Formula	Space group	System	Functional	Remark	Result
WZrN2	P63/mmc, hexagonal	on the lattice of WMoN2	PBE	-	nearest-neighbor distance averaged over all atoms 2.164 Å; mean Zr-site bond distance (CN = 6) 2.247 Å
ordered GaTe0.5Se0.5	R3m, rhombohedral	-	PBE+D3(BJ)	-	volume 27 Å³ per atom
dhcp copper	-	-	r²SCAN	without LO-TO splitting	ω_max(Γ) 259 1/cm
CdHgTe2	P3m1	+1.5% biaxial strain in the (0001) plane	PET-MAD-S 1.6+D3(BJ) (machine-learned potential)	-	softest optical mode frequency at q = 0 (negative if unstable) 24.66 1/cm
RuNiGe2	P4/mmm	-	PBEsol	-	formation energy from the elements -0.2 eV/atom
ordered Hf0.5Zr0.5O2	P21, monoclinic	-	MACE-MPA-0 (machine-learned potential)	-	volume 12 Å³ per atom
HfSnS2Te2	-	sheet, +1.5% uniaxial strain in its plane, at right angles to a shortest lattice vector	PBE	doubtful	work function 5.3 eV
zinc-blende silicon carbide	-	+2% biaxial strain in the (001) plane	non-SCC DFTB (tight binding)	-	softest optical mode frequency at q = 0 (negative if unstable) 630.6 1/cm